First-principles data

Task: estimate the r²SCAN result for rhodium diarsenide (space group P21/c) (at 300 K).
Answer: lattice contribution to the thermal conductivity parallel to a 27 W m-1 K-1, κ_lat (b axis) 31 W m-1 K-1 and κ_ph ∥ c 30 W m-1 K-1

Q: What does r2SCAN+U give for MgMn2GaO6 (space group P1) (at 600 K)?
A: The lattice heat conductivity is 5.1 W m-1 K-1, the isotopically pure lattice thermal conductivity is 5.1 W m-1 K-1, the lattice thermal conductivity at a crystallite size of 100 nm is 4.0 W m-1 K-1, the thermal diffusivity due to phonons is 1.3 mm²/s, the constant-volume heat capacity is 3.90 MJ/(m³ K) and the heat-capacity-weighted anharmonic linewidth-to-frequency ratio in percent is 3.4.

Task: estimate the r²SCAN result for YMg2Cr3S8 (space group R-3m) (at 600 K).
Answer: lattice heat conductivity 5.4 W m-1 K-1, isotopically pure lattice thermal conductivity 5.4 W m-1 K-1, lattice thermal conductivity at a crystallite size of 100 nm 3.5 W m-1 K-1, thermal diffusivity due to phonons 2.7 mm²/s, constant-volume heat capacity 1.99 MJ/(m³ K) and heat-capacity-weighted anharmonic linewidth-to-frequency ratio in percent 1.7

Task: estimate the r2SCAN+rVV10 result for BaMnBiF (space group P4/nmm) (at 300 K).
Answer: lattice contribution to the thermal conductivity parallel to a 4.5 W m-1 K-1, κ_lat (b axis) 4.5 W m-1 K-1 and κ_ph ∥ c 3.3 W m-1 K-1

Task: estimate the r2SCAN+U result for bismuth nickel manganese oxide (space group C2/c) (at 300 K).
Answer: lattice contribution to the thermal conductivity parallel to a 2.6 W m-1 K-1, κ_lat (b axis) 2.5 W m-1 K-1 and κ_ph ∥ c 2.5 W m-1 K-1

Q: What does r2SCAN+U give for huntite-type lanthanum ferroborate (at 600 K)?
A: The lattice heat conductivity is 2.3 W m-1 K-1, the isotopically pure lattice thermal conductivity is 2.3 W m-1 K-1, the lattice thermal conductivity at a crystallite size of 100 nm is 2.2 W m-1 K-1, the thermal diffusivity due to phonons is 0.67 mm²/s, the constant-volume heat capacity is 3.42 MJ/(m³ K) and the heat-capacity-weighted anharmonic linewidth-to-frequency ratio in percent is 4.6.

Q: What does r²SCAN give for Ti2GeSi (space group P21/m) (at 600 K) (remark: metallic, and in good metals electrons carry most of the heat; by r2SCAN, their part is 27 W/(m K) at 300 K; the lattice part leaves out scattering by electrons, so may be too high)?
A: The lattice contribution to the thermal conductivity parallel to a is 7.7 W m-1 K-1, the κ_lat (b axis) is 9.9 W m-1 K-1 and the κ_ph ∥ c is 7.8 W m-1 K-1.

Task: estimate the r2SCAN+rVV10 result for Ba2SiS4 (space group Pnma) (at 300 K).
Answer: lattice contribution to the thermal conductivity parallel to a 0.55 W m-1 K-1, κ_lat (b axis) 0.60 W m-1 K-1 and κ_ph ∥ c 0.44 W m-1 K-1

Q: What does r2SCAN+rVV10 give for TlAgUSe3 (space group Cmcm) (at 300 K)?
A: The lattice contribution to the thermal conductivity parallel to a is 0.99 W m-1 K-1, the κ_lat (b axis) is 0.30 W m-1 K-1 and the κ_ph ∥ c is 0.67 W m-1 K-1.

Q: What does r²SCAN give for BaYGe4N7 (space group P63mc) (at 300 K)?
A: The lattice contribution to the thermal conductivity parallel to a is 6.8 W m-1 K-1, the κ_lat (b axis) is 6.8 W m-1 K-1 and the κ_ph ∥ c is 7.7 W m-1 K-1.

Task: estimate the r²SCAN result for tetragonal lanthanum orthovanadate (at 600 K).
Answer: lattice heat conductivity 4.0 W m-1 K-1, isotopically pure lattice thermal conductivity 4.0 W m-1 K-1, lattice thermal conductivity at a crystallite size of 100 nm 3.3 W m-1 K-1, thermal diffusivity due to phonons 1.6 mm²/s, constant-volume heat capacity 2.49 MJ/(m³ K) and heat-capacity-weighted anharmonic linewidth-to-frequency ratio in percent 4.1

Task: estimate the r²SCAN result for Na2Ge3P3 (space group C2/m) (at 300 K).
Answer: lattice contribution to the thermal conductivity parallel to a 0.70 W m-1 K-1, κ_lat (b axis) 3.4 W m-1 K-1 and κ_ph ∥ c 0.72 W m-1 K-1